{"compound": "α-cristobalite SiO2(101) with 4.9 single silanols per nm²", "system": "band of the Si-O stretch of OH bonded to Hf and Si (one mode per cell) at the reacting site after the step O-HfCl3* + NH3 → O-HfCl2(NH2)* + HCl (earlier: HfCl4 binds at O-H and loses Cl as HCl), 1.6 nm² cell", "method": "DFT (PBEsol)", "remark": "another conformer than in r2SCAN+rVV10; the product may have lower forms", "d_avg of the bonds involved in the stretching mode [Å]": 1.680}